Simulation summary

At the DD-r2SCANH level, RbPbIrH6 [No. 156] shows a computed direct band gap of 3.827 eV.